DFT results

We ran r²SCAN+rVV10 on the reaction C5H13O2Si* + H* → C3H8 + C2H6O2Si* at a full inhibitor layer of trimethoxy(propyl)silane (bound by Si(nPr)(OMe)3 + H* → SiC5H13O2* + CH4O; 2.5 per nm²) on a-HfO2 with an OH site density of 6.7 sites/nm² (1.19 nm² of surface per supercell) (remark: one patch of a glass that a learned potential made) and found that its Bader charge of the reacting O atom at the transition state is -1.31 e, its Bader charge of the reacting H atom at the transition state is 0.11 e, its Bader charge of the reacting Si atom at the transition state is 3.21 e and its Bader charge of the reacting C atom at the transition state is -0.25 e.
We ran BEEF-vdW on rescaled rev-vdW-DF2 geometries on As in place of one Mo atom 2.5 Å below the Mo(111) surface (remark: the same calculation in rev-vdW-DF2 missed its lab check on pure metals) and found that its substitution energy E_sub with AsH3 gas minus 3/2 H2 as the As reservoir and solid Mo as the Mo reservoir is 0.21 eV and its E_seg (vs. equivalent site 5.2 Å deep, negative when this site is preferred) is 0.20 eV.
When an O atom (bonded to 1 In and 3 Zn; 3.19 Å from the defect) at an O vacancy holding one H (charge -1; as H on metal; the missing O was bonded to 2 In and 1 Ga; nearest metals Ga at 1.9 Å, In at 2.0 Å, In at 2.2 Å, Zn at 3.3 Å and Zn at 3.4 Å) in low-density a-InGaZnO4 model with ρ = 4.75 g·cm⁻³ is calculated with LAK on r²SCAN geometries (remark: such values missed their lab check; a learned potential made the glass; the structure isn't a minimum in HSE06; metals trap two of the electrons, and in HSE06 such forms are almost never as stable as charge +1), the ¹⁷O QCC (C_Q) is 2.75 MHz.
We ran LAK with a full core hole on r²SCAN geometries on an O atom (neighbours Ga at 1.92 Å (which has 4 O), In at 2.17 Å (5 O), In at 2.22 Å (6 O), In at 2.47 Å (6 O)) in a-InGaZnO (In:Ga:Zn = 1:3:2) (pristine, quenched model 1, 1 eV broadening, energies calibrated against the measured ZnO peak) (remark: not checked against measurements; a learned potential made the glass) and found that its X-ray absorption cross-section σ at O K-edge peak 1 of 4 is 1.21 Mb, its cross section at the 2nd of 4 maxima in the O K-edge NEXAFS is 0.67 Mb, its peak absorption cross section σ_peak at the oxygen K edge (3rd peak out of 4) is 0.61 Mb and its O K-edge NEXAFS peak height (absolute cross section, 4th of 4 peaks) is 0.45 Mb.
We ran transition-state theory on r²SCAN-D4//PBE0-D3(BJ) on the gas-phase reaction HfI4 + H2S → HfI3(SH) + HI (remark: not checked against measurements; the barrier from the reactants' complex may be much higher) and found that its log10(k′/s⁻¹), with k′ the pseudo-first-order rate constant at 100 Pa co-reactant and 200 °C is -2.9, its log10(k′/s⁻¹), with k′ the pseudo-first-order rate constant at 100 Pa co-reactant and 300 °C is -1.8 and its log10(k′/s⁻¹), with k′ the pseudo-first-order rate constant at 100 Pa co-reactant and 400 °C is -1.0.
When COOH(ads) → COH(ads) + O(ads) on the Ir(111) surface is calculated with r²SCAN+rVV10//rev-vdW-DF2 (remark: the same calculation in rev-vdW-DF2 missed its lab check), the transition-state energy relative to the adsorbed reactant is 1.87 eV.
When the aqueous cleavage of the Si-O bond of Si(OH)3-OSiH3 (a cluster model of SiO2) by H2PO4⁻ (3 further explicit waters, etchant at 1 mol/L, associative path) is calculated with ωB97M-V/SMD//B3LYP-D4 (remark: this method missed its lab check; the change with temperature is unreliable), the Gibbs free energy of activation ΔG‡ at 80 °C for the greatest climb from the reactants or any previously reached minimum is 73.6 kJ mol⁻¹, the log10 of the Eyring rate constant per bond (s⁻¹) at 80 °C and 1 M etchant is 2.0, the Gibbs free energy of activation ΔG‡ at 160 °C for the greatest climb from the reactants or any previously reached minimum is 90.9 kJ mol⁻¹ and the log10 of the Eyring rate constant per bond (s⁻¹) at 160 °C and 1 M etchant is 2.0.
We ran LAK on r²SCAN geometries on an O atom (bonded to 1 In and 2 Ga at 1.83 to 2.16 Å) in a-InGaZnO (In:Ga:Zn = 3:1:1) (quenched, defect-free, sample ID 1) (remark: such values missed their lab check; a learned potential made the glass) and found that its ¹⁷O QCC (C_Q) is 4.85 MHz.
When aqueous [Ce(H2PO4)(OH)(H2O)6]²⁺ (dodecahedral, singlet, ligand bound by 1 phosphoryl O, protonated at phosphoryl O ×2; ligand, in any protonation state: phosphate) is calculated with ωB97M-V/SMD//B3LYP-D4 with 12 explicit outer waters, the total intrinsic atomic orbital (IAO) charge on the outer waters is 0.73 e.
When tricarbonyl(2,3-dimethylbutadiene)ruthenium adsorbed on a-Al2O3 with an OH site density of 7.2 sites/nm² (1.11 nm² of surface per supercell) is calculated with transition-state theory on HSE06-D3(BJ)//r²SCAN+rVV10 (remark: not checked against measurements; one patch of a glass that a learned potential made; the slab has a lower form), the Ea(molecular desorption, 250 °C) in the Arrhenius rate law is 0.93 eV, the log10(k_des/s⁻¹) for molecular desorption at 150 °C is 7.1, the log10(k_des/s⁻¹) for molecular desorption at 250 °C is 9.2, the log10(k_des/s⁻¹) for molecular desorption at 350 °C is 10.6 and the log10(k_des/s⁻¹) for molecular desorption at 450 °C is 11.6.
We ran RPBE//rev-vdW-DF2 on the formation of MoO2(NH)* and H* from MoO2(NH2)* on the Mo/N-terminated β-Mo2N(001) slab and found that its transition-state energy relative to the adsorbed reactant is 1.35 eV.
When iron replacing zinc at the intrinsic stacking fault on the (111) plane in SeZn (No. 216) (in the q = +1 charge state) is calculated with r2SCAN meta-GGA (remark: not checked against measurements), the dopant segregation energy at the site closest to the fault plane, taken from the side of the polar fault with the lower dopant energy, negative values meaning segregation is favored is -0.003 eV.
When an isolated pair of neutral In and La atoms (lowest electronic state found, relative to the separate atoms) is calculated with scalar-relativistic MP2 (remark: not checked against measurements), the interaction potential at an internuclear distance of 2.8 Å is -1.387 eV.
When the gas-phase reaction [Mg(OMe)2]2 → 2 Mg(OMe)2 is calculated with a collision-limit estimate on PBE0-D3(BJ) (remark: not checked against measurements), the log10(k∞,max/s⁻¹) at 200 °C is -14.3, the log10(k∞,max/s⁻¹) at 300 °C is -9.0 and the log10(k∞,max/s⁻¹) at 400 °C is -5.2.
When a single Ru adatom on Cu(110) under 3% of biaxial compression is calculated with r²SCAN+rVV10 (remark: this method missed its lab check on metal adatoms; one such structure, met by chance), the adsorption energy from the free atom, once it has entered or rearranged the surface is -4.601 eV.
We ran HSE06 (relaxed in HSE06) on an interstitial O2 molecule in amorphous In-Ga oxide (In:Ga = 1:2) (at a site beside a void where it rests at charge 0 as a triplet O2 molecule, with O bonded to no metal, and O bonded to no metal, Fermi level at the conduction band minimum, against O2 gas) (remark: a learned potential made the glass; not checked against measurements, and a related check on crystals missed; without dispersion; one site in one model) and found that its charged-state formation energy (q = 0) is 1.19 eV and its charged-state formation energy (q = -1) is 0.65 eV.
When the P_Si defect 0.6 Å beneath the Ni-terminated (100) surface of δ-Ni2Si (indices refer to a cell with b < a < c) is calculated with RPBE on rescaled rev-vdW-DF2 geometries (remark: the same calculation in rev-vdW-DF2 missed its lab check on pure metals), the E_seg (vs. equivalent site 3.5 Å deep, negative when this site is preferred) is -0.79 eV.
We ran ωB97M-V//ωB97X-D3(BJ) on the gas-phase dissociation GeMe(NH2)⁺ → GeMe⁺ + NH2 (remark: not checked against measurements) and found that its E_diss at 0 K is 2.50 eV.
When diffusion of the interstitial H along the (211) twin boundary in C11b WSi2 is calculated with RPBE (remark: not checked against measurements), the energy of the defect at the boundary minus that of the same defect in bulk WSi2 is -0.82 eV.
When tetragonal (P42/nmc) ZrO2 doped with 6.25 at.% Si (cation basis) (0% biaxial strain relative to the polar phase's (001) plane, lowest-energy orientation for this phase, one Zr30Si2O64 SQS cell) is calculated with HSE06 on r²SCAN+rVV10 geometries (remark: not checked against measurements; the tetragonal cell is distorted, and is tetragonal only on average), the theoretical band-gap energy (counting any defect levels) is 5.82 eV.
When the gas-phase dissociation GaH2(OEt) → GaH(OEt) + H is calculated with PBE0-D3(BJ)//ωB97X-D3(BJ) (remark: not checked against measurements), the bond strength (BDE, 0 K) is 3.22 eV.
We ran optB88-vdW//rev-vdW-DF2 on the Al(C2H5)3 + RuCl4 → Al(C2H5)3Cl + RuCl3 reaction with all species adsorbed on Al-terminated RuAl(100) (remark: the same calculation in rev-vdW-DF2 missed its lab check; close to its periodic image, so may depend on the cell's size; only an estimate, as no saddle converged) and found that its reaction barrier referenced to the separately adsorbed reactants is 0.31 eV.
We ran r²SCAN + harmonic transition-state theory on Ar_i diffusion in NTi (No. 225) (stable configuration: substitutional Ar on the N sublattice plus the ejected N atom) (remark: not checked against measurements; the small cell strains the interstitial, raising its energy; the small cell strains the saddle, raising its energy; most of the impurity would be trapped at vacancies, so a measured diffusivity would be lower) and found that its base-10 logarithm of the diffusivity D (m²/s) at 100 °C is -28.8, its base-10 logarithm of the diffusivity D (m²/s) at 400 °C is -19.5, its base-10 logarithm of the diffusivity D (m²/s) at 800 °C is -15.2, its diffusion activation energy Q (from the slope of the Arrhenius plot at 400 °C) is 1.55 eV and its log₁₀[D₀/(m² s⁻¹)] at 400 °C is -7.9.
We ran HISS on substitutional N on the O site in amorphous Ga-Zn-O (Ga:Zn = 2:1) (O site, first coordination shell in the undefected structure: 3 Ga at 1.84, 1.86, 1.87 Å) (remark: a learned potential made the glass; not checked against measurements, and a related check on crystals missed; a single hole may be bound too weakly; one site in one model) and found that its charge-state transition level (+/0) under the CBM is 2.15 eV, its charge-state transition level (0/-) under the CBM is 2.01 eV, its charge-state transition level (+/0) referenced to the VBM is 2.12 eV and its charge-state transition level (0/-) referenced to the VBM is 2.25 eV.